DFT results

formula, space group, functional, closest Ti–Ti contact distance [Å], minimum Ti–Zn interatomic distance [Å]
Ti-Zn compound Ti₅Zn, "Cmmm, #65", r2SCAN meta-GGA, 2.79, 2.85